We ran HSE06 ΔSCF on r2SCAN+rVV10 geometries on a Cl atom (in AlCl2; bonded to Al; one of 2 alike) of reacted AlCl3 (split into AlCl2 (on O) and CH3Cl (with CH3 from the slab, with no bond to the surface)) on (101) facet of SiO$_2$ in the α-cristobalite phase capped with 4.9 OCH$_3$ per nm² (coverage 0.61 × 10¹⁴ cm⁻²) (remark: its lab check passed, but had no case like this; other products may be lower) and found that its core-level Cl 2p3/2 binding energy (from the vacuum level of the adsorbate-free surface, calibrated to one measured line) is 203.60 eV.
We ran HSE06 ΔSCF on r2SCAN+rVV10 geometries on a Cl atom (bonded to Hf of the surface) of reacted SiCl4 (split into Cl3Si (on Hf and O) and Cl (on Hf)) on fluorinated m-HfO$_2$(001) with 7.6 bridging F/nm² (coverage 0.95 × 10¹⁴ cm⁻²) (remark: its lab check passed, but had no case like this; one of several forms of this termination; the surface is metastable, as it has a lower form; other products may be lower) and found that its core-level Cl 2p3/2 binding energy (from the vacuum level of the adsorbate-free surface, calibrated to one measured line) is 203.68 eV.
We ran PBEsol ΔSCF on r2SCAN+rVV10 geometries on a Cl atom (bonded to In, and to Ni of the surface) of intact adsorbed InCl3 on bare (010) surface of NiSi (space group Pnma, b < a and b < c) (coverage 0.89 × 10¹⁴ cm⁻²) (remark: its lab check passed, but had no case like this; the thin slab distorts; the surface is metastable, as it has a lower form; partly dissociated, with a bond stretched by over 18%; at best metastable, as a reacted form is lower) and found that its core-level Cl 2p3/2 binding energy (from the Fermi level, calibrated to one measured line) is 198.29 eV.
When an added Cl atom (bonded to 1 Si at 2.03 Å; 2.4 Å into the amorphous SiO2 from the interface) at a Si dangling bond (backed by two O and one Si) with added Cl (charge 0; 1.8 Å into the amorphous SiO2 from the interface) in a stack of SiO2 on Si0.75Ge0.25(110) strained to Si is calculated with r2SCAN ΔSCF on HSE06 geometries (remark: atoms' shifts narrowly missed their lab check; one small model of the interface), the core-level Cl 2p3/2 binding energy (from the valence band maximum of Si0.75Ge0.25, calibrated to one measured line) is 199.28 eV.
When a surface Cl atom (bonded to Al of the adsorbate; 2.5 Å above the adsorbate-free surface's top heavy atom) beside reacted AlMeCl2 (split into AlCl3 (with Cl from the slab, with no bond to the surface) and CH3 (on Si)) on (2×1)-reconstructed Si(100) surface with each dimer atom capped by one Cl (coverage 0.85 × 10¹⁴ cm⁻²) is calculated with PBEsol ΔSCF on r2SCAN+rVV10 geometries (remark: its lab check passed, but had no case like this; other products may be lower), the core-level Cl 2p3/2 binding energy (from the vacuum level of the adsorbate-free surface, calibrated to one measured line) is 204.82 eV.
We ran HSE06 ΔSCF on r2SCAN+rVV10 geometries on a Cl atom (bonded to Al, and to Zr of the surface) of intact adsorbed AlCl3 on (-111)-oriented monoclinic ZrO$_2$ after surface hydroxylation (4.5 × 10¹⁴ OH/cm² in bridging sites) (coverage 0.75 × 10¹⁴ cm⁻²) (remark: its lab check passed, but had no case like this; a bond of the surface opens) and found that its core-level Cl 2p3/2 binding energy (from the vacuum level of the adsorbate-free surface, calibrated to one measured line) is 203.52 eV.
We ran RPBE ΔSCF on r2SCAN+rVV10 geometries on a Cl atom (bonded to W) of intact adsorbed WOCl4 on clean Mo(110) surface (coverage 0.89 × 10¹⁴ cm⁻²) (remark: its lab check passed, but had no case like this; partly dissociated, with a bond stretched by over 18%; at best metastable, as a reacted form is lower; a charge-transfer final state, so the main line may lie higher) and found that its core-level Cl 2p3/2 binding energy (from the Fermi level, calibrated to one measured line) is 197.83 eV.
When a Cl atom (bonded to In, and to Cu of the surface; one of 3 alike) of intact adsorbed InCl3 on clean Cu(111) surface (coverage 1.14 × 10¹⁴ cm⁻²) is calculated with PBEsol ΔSCF on r2SCAN+rVV10 geometries (remark: its lab check passed, but had no case like this; at best metastable, as a reacted form is lower), the core-level Cl 2p3/2 binding energy (from the Fermi level, calibrated to one measured line) is 197.85 eV.
We ran r2SCAN ΔSCF on r2SCAN+rVV10 geometries on a Cl atom (bonded to Zr; accepting 2 H bonds from O; one of 4 alike) of intact adsorbed ZrCl4 on β-Si$_3$N$_4$(0001) termination carrying 6.0 OH + 6.0 NH per nm² (coverage 0.67 × 10¹⁴ cm⁻²) (remark: its lab check passed, but had no case like this; the surface is metastable, as it has a lower form; a bond of the surface opens) and found that its core-level Cl 2p3/2 binding energy (from the vacuum level of the adsorbate-free surface, calibrated to one measured line) is 204.31 eV.
When a Cl atom (in Cl3Zr; bonded to Zr, and to Ge of the surface) of the adsorbed product of the step ZrCl4 → ZrCl3* + Cl* on adsorbate-free Ge(100) with buckled Ge-Ge dimers in a p(2×2) arrangement (coverage 0.78 × 10¹⁴ cm⁻²) is calculated with r2SCAN ΔSCF on r2SCAN+rVV10 geometries (remark: its lab check passed, but had no case like this; the product may have lower forms), the core-level Cl 2p3/2 binding energy (from the vacuum level of the adsorbate-free surface, calibrated to one measured line) is 203.43 eV.
When a Cl atom (in Cl5Si2; bonded to Si; one of 5 alike) of reacted Si2Cl6 (split into Cl5Si2 (on As) and Cl (on Ga)) on bare GaAs(110) surface (coverage 0.74 × 10¹⁴ cm⁻²) is calculated with HSE06 ΔSCF on r2SCAN+rVV10 geometries (remark: its lab check passed, but had no case like this; other products may be lower), the core-level Cl 2p3/2 binding energy (from the vacuum level of the adsorbate-free surface, calibrated to one measured line) is 205.16 eV.
When a Cl atom (in Cl2OW; bonded to W, and to Al of the surface) of reacted WOCl4 (split into Cl2OW (on Al and O) and 2 × Cl (on Al)) on pristine (0001) facet of α-phase Al$_2$O$_3$ (coverage 0.73 × 10¹⁴ cm⁻²) is calculated with PBEsol ΔSCF on r2SCAN+rVV10 geometries (remark: its lab check passed, but had no case like this; other products may be lower), the core-level Cl 2p3/2 binding energy (from the vacuum level of the adsorbate-free surface, calibrated to one measured line) is 204.99 eV.
When a Cl atom (bonded to Ge; one of 3 alike) of intact adsorbed GeCl4 on 0.25 ML O(hcp)/Ru(0001)-(2×2) (coverage 0.99 × 10¹⁴ cm⁻²) is calculated with PBEsol ΔSCF on r2SCAN+rVV10 geometries (remark: its lab check passed, but had no case like this; at best metastable, as a reacted form is lower), the core-level Cl 2p3/2 binding energy (from the Fermi level, calibrated to one measured line) is 199.15 eV.
We ran r2SCAN ΔSCF on r2SCAN+rVV10 geometries on a Cl atom (bonded to Si, and to La of the surface) of intact adsorbed SiMe3Cl on bare hexagonal La2O3(0001) (coverage 0.83 per nm²) (remark: its lab check passed, but had no case like this; at best metastable, as a reacted form is lower; a little less sure, as it converged slowly) and found that its core-level Cl 2p3/2 binding energy (from the vacuum level of the adsorbate-free surface, calibrated to one measured line) is 204.78 eV.
We ran r2SCAN ΔSCF on r2SCAN+rVV10 geometries on a Cl atom (in Cl2Ga; bonded to Ga) of reacted GaCl3 (split into Cl2Ga (on Co and Si) and Cl (on Co and Si)) on clean CoSi$_2$(111) surface with Si–Co–Si trilayer termination (coverage 0.91 × 10¹⁴ cm⁻²) (remark: its lab check passed, but had no case like this; other products may be lower) and found that its core-level Cl 2p3/2 binding energy (from the Fermi level, calibrated to one measured line) is 198.63 eV.
When a Cl atom (in Cl3Hf; bonded to Hf; Cl-Hf 2.33 Å; one of 2 alike) of the adsorbed product of the step HfCl4 → HfCl3* + Cl* on bare InAs(110) surface (coverage 0.64 × 10¹⁴ cm⁻²) is calculated with HSE06 ΔSCF on r2SCAN+rVV10 geometries (remark: its lab check passed, but had no case like this; the product may have lower forms), the core-level Cl 2p3/2 binding energy (from the vacuum level of the adsorbate-free surface, calibrated to one measured line) is 204.65 eV.
We ran r2SCAN ΔSCF on r2SCAN+rVV10 geometries on a Cl atom (bonded to Cl, and to Al of the surface) of intact adsorbed Cl2 on bare AlN(10-10) (coverage 1.08 per nm²) (remark: its lab check passed, but had no case like this; at best metastable, as a reacted form is lower; less sure, as electrons probably drifted into a level that the hole pulls down) and found that its core-level Cl 2p3/2 binding energy (from the vacuum level of the adsorbate-free surface, calibrated to one measured line) is 204.92 eV.
When a Cl atom (bonded to Hf; Cl-Hf 2.31 Å; one of 2 alike) of intact adsorbed HfCl4 on bare diamond(100), with symmetric dimers (2×1) (coverage 0.99 per nm²) is calculated with PBEsol ΔSCF on r2SCAN+rVV10 geometries (remark: its lab check passed, but had no case like this; a lower magnetic state wasn't used), the core-level Cl 2p3/2 binding energy (from the vacuum level of the adsorbate-free surface, calibrated to one measured line) is 204.71 eV.
When a Cl atom (bonded to Si, and to Ti of the surface; one of 2 alike) of intact adsorbed SiCl4 on hydroxylated anatase TiO2(001), with 4.7 terminal OH per nm² (coverage 0.78 per nm²) is calculated with HSE06 ΔSCF on r2SCAN+rVV10 geometries (remark: its lab check passed, but had no case like this; the real surface's full reconstruction is left out), the core-level Cl 2p3/2 binding energy (from the vacuum level of the adsorbate-free surface, calibrated to one measured line) is 204.78 eV.
When a Cl atom (in Cl2Mo; bonded to Mo, and to 3 Ta of the surface) of reacted MoCl5 (split into Cl2Mo (on Ta) and 3 × Cl (on Ta)) on bare θ-TaN(0001), ending in Ta (coverage 1.12 per nm²) is calculated with r2SCAN ΔSCF on r2SCAN+rVV10 geometries (remark: its lab check passed, but had no case like this; the surface is metastable, as it has a lower form; other products may be lower), the core-level Cl 2p3/2 binding energy (from the Fermi level, calibrated to one measured line) is 200.67 eV.
We ran RPBE ΔSCF on r2SCAN+rVV10 geometries on a Cl atom (bonded to 3 W of the surface) of the adsorbed product of the step TiCl4 → TiCl3* + Cl* on clean W(110) surface (coverage 0.88 × 10¹⁴ cm⁻²) (remark: its lab check passed, but had no case like this; the product may have lower forms) and found that its core-level Cl 2p3/2 binding energy (from the Fermi level, calibrated to one measured line) is 199.62 eV.
We ran r2SCAN ΔSCF on r2SCAN+rVV10 geometries on a Cl atom (bonded to Ge, and to Ir of the surface; one of 3 alike) of intact adsorbed GeCl4 on bare Ir(111) (coverage 0.98 per nm²) (remark: its lab check passed, but had no case like this; partly dissociated, with a bond stretched by over 18%; at best metastable, as a reacted form is lower) and found that its core-level Cl 2p3/2 binding energy (from the Fermi level, calibrated to one measured line) is 197.83 eV.
When a Cl atom (bonded to Hf, and to Pt of the surface; one of 3 alike) of intact adsorbed HfCl4 on clean Pt(111) surface (coverage 0.94 × 10¹⁴ cm⁻²) is calculated with PBEsol ΔSCF on r2SCAN+rVV10 geometries (remark: its lab check passed, but had no case like this), the core-level Cl 2p3/2 binding energy (from the Fermi level, calibrated to one measured line) is 198.09 eV.
We ran r2SCAN ΔSCF on r2SCAN+rVV10 geometries on a Cl atom (in Cl3Ti; bonded to Ti; accepting an H bond from O; one of 3 alike) of the adsorbed product of the step O-H* + TiCl4 → O-TiCl3* + HCl on amorphous Ta$_2$O$_5$ with 4.7 OH groups/nm² (coverage 0.79 × 10¹⁴ cm⁻²) (remark: its lab check passed, but had no case like this; one small patch, and a learned potential made the glass; the surface is metastable, as it has a lower form; the product may have lower forms) and found that its core-level Cl 2p3/2 binding energy (from the vacuum level of the adsorbate-free surface, calibrated to one measured line) is 203.16 eV.